Simulation summary

We ran r2SCAN meta-GGA on Ir2 Mg3 Sr4 (space group No. 12) and found that its resistivity times mean free path along worst axis is 40.9 ×10⁻¹⁶ Ω m². We ran r2SCAN meta-GGA on MnZn5 (space group Cmmm) and found that its resistivity times mean free path along worst axis is 19.7 ×10⁻¹⁶ Ω m².